Computed values

Compound & Symmetry & Functional & Crystallographic density Dx [g/cm³] & Mean nearest-neighbour (NN) spacing [Å] & Lattice constant a [Å] & Unit-cell parameter b [Å] & Unit-cell edge length c [Å] & Lattice angle β of the conventional cell [°] \\
\hline
NaLi2AgIn2Ga2S8 & C2, monoclinic & PBEsol & 3.541 & 2.373 & 8.202 & 10.71 & 8.221 & 90.03 \\